DFT results

| formula | system | method | remark | result |
|---|---|---|---|---|
| amorphous ternary oxide containing indium and zinc in a mole ratio of 1 to 5 | O atom (bonded to 1 In and 3 Zn; 3.10 Å from the defect) at an O vacancy (charge +2; the missing O was bonded to 2 In and 2 Zn; nearest metals In at 2.2 Å, Zn at 2.2 Å, In at 2.4 Å, Zn at 2.5 Å and Zn at 3.2 Å) | HSE06 on r2SCAN geometries | such values missed their lab check; a learned potential made the glass; the structure isn't a minimum in HSE06 | NQCC C_Q for ¹⁷O -3.33 MHz |
| amorphous In-Ga-Zn oxide (In:Ga:Zn = 2:3:1) | O atom (bonded to 2 In and 2 Ga at 1.85 to 2.38 Å), defect-free, quenched sample 7 | r²SCAN | such values missed their lab check; a learned potential made the glass | NQCC C_Q for ¹⁷O -4.02 MHz; asymmetry parameter η of the electric field gradient tensor 0.36 |